compound	space group	theory	remark	ΔE_mix vs. Cmc21 InAl₂N₃ and Cmc21 InGa₂N₃ [meV per atom]
In2AlGa3N6	P1	DFT-PBE	doubtful: it includes the strain energy of another functional's geometry	1.758